DFT results

Crystal & Space group & System & Theory & Remark & Result \\
\hline
SnS:Tl ([Tl] = 10^19.2 cm⁻³, growth temperature 450 °C, anion share 0.5) & - & - & our DFT code (r2SCAN) & - & base-10 logarithm of the hole concentration per cm³ 19.63; log10 of the compensating charge density in cm⁻³ 14.27 \\
ScPS4 & C2/m & (001) surface & r2SCAN+rVV10 & - & surface formation energy 0.12 J/m2 \\
W2CoB2 & Immm & (211)-oriented surface & PET-MAD, on a structure that it relaxed and DFT didn't & - & adsorption energy of atomic hydrogen with the structure optimized and evaluated by a machine-learning potential -0.86 eV; adsorption energy of atomic sulfur with the structure optimized and evaluated by a machine-learning potential -2.79 eV; hydrogen adsorption energy minus sulfur adsorption energy with structures relaxed and evaluated by a machine-learning potential 1.93 eV \\
Dy5Pd2Sb & I4/mcm & interstitial H & DFT-r2SCAN & 4f moments left out & H binding energy (one added atom) 1.06 eV; relaxation volume of one H interstitial 1.0 Å^3; Δμ_tot of the cell upon incorporation of a single H atom 0.00 Bohr magnetons \\
ThUSe2 & P4/mmm & - & DFT-r2SCAN & - & mean atomic volume 25.9 Å³/atom \\
perovskite ThTaN3 & - & - & DFT-r2SCAN & - & theoretical density 11.42 g/cm³; E_compound − E_competing phases 227 meV/atom; cohesive energy Ec 7.14 eV atom⁻¹ \\
CaAgSb & P4/nmm & - & r2SCAN+rVV10 & - & theoretical density 5.97 g/cm³; E_compound − E_competing phases 28 meV/atom; cohesive energy Ec 3.50 eV atom⁻¹; DOS at EF 0.05 per eV per atom \\
ThOI2 & P63/mmc & - & r2SCAN+rVV10 & - & theoretical density 7.23 g/cm³; E_compound − E_competing phases -34 meV/atom; cohesive energy Ec 5.53 eV atom⁻¹ \\
AlOF & P21/c & - & DFT-r2SCAN & - & mean atomic volume 10.5 Å³/atom \\
Cu2ZrBr6 & R-3 & - & vdW-DF-cx & - & mean atomic volume 26.6 Å³/atom \\
crystal of BAs with beryllium doping of 10^19.36 per cm³, thermally annealed at 700 °C following 800 °C growth at anion share 0 under hydrogen at 10^−1 bar & - & - & VASP (PBEsol with hybrid band edges) & - & base-10 logarithm of the hole concentration per cm³ 19.36; acceptor level EA 0.0474 eV; log₁₀ of the solubility C_sol in cm⁻³ 18.95; solute supersaturation Δμ 0.178 eV \\
KTh2C2Te2 & C2/m & (001)-oriented surface & r2SCAN+rVV10 & - & WF 0.87 eV \\